Simulation summary

We ran DFT-HSE06 on Bi2GeTe4 in R-3m, #166 and found that its me* is 0.12 m0.
We ran DFT-HSE06 on AsCsNa2Se4 in I-42m, #121 and found that its me* is 0.76 m0.
We ran HSE06+D3(BJ) on As4Se2S3 in C2/c (-1.2% uniaxial strain along [100]) and found that its me* is 0.51 m0.
We ran HSE06+D3 on SnPt2S3Se3 in P3m1 (-0.8% biaxial strain in the (0001) plane) and found that its me* is 0.47 m0.
When GaS in R-3m, #166 (at 1 GPa) is calculated with rev-vdW-DF2, the me* is 0.18 m0.
When C6CoCs2KN6 in Fm-3m, #225 is calculated with DFT-PBEsol (remark: doubtful: two programs disagree under PBEsol), the me* is 5.03 m0.
When ZrTiNi2Si2 in P-4m2 is calculated with vdW-DF-cx (remark: doubtful), the me* is 0.75 m0.
We ran WC on AlNO2Zn2 in Cmc2_1, #36 and found that its me* is 0.25 m0.
When Sc2AlBN4 in Pm (on the lattice of Ga2AlBN4) is calculated with DFT-r2SCAN, the me* is 0.57 m0.
When Cd4Mg3Se7 in R3m, #160 is calculated with DFT-PBEsol, the me* is 0.11 m0.
When STe5Zn6 in P3m1, #156 is calculated with PBEsol+D3(BJ), the me* is 0.11 m0.
We ran TASK on MgO6Sc2Si in R-3, #148 and found that its me* is 2.57 m0.
When C5H12Cl2N4OZn in P-1 (at 6 GPa) is calculated with optB88-vdW+U, the me* is 2.14 m0.
We ran DFT-r2SCAN on MgPdO3 in P63/mmc and found that its me* is 1.57 m0.
When Sb2S3 in P21/m is calculated with PBEsol+D3(BJ) (remark: doubtful), the me* is 0.31 m0.
When LaN2OTa in Fmmm, #69 (+3% uniaxial strain along [100], other dimensions held) is calculated with DFT-HSE06, the me* is 0.37 m0.